DFT-PBEsol run on W impurity at the Σ9 (221)[1-10] symmetric tilt grain boundary in face-centered cubic Cu, one solute atom per 0.77 nm² (remark: the same calculation in r2SCAN missed its lab check) finished: lowest segregation energy, referenced to a substitutional site in bulk Cu (negative values favour segregation) = -0.19 eV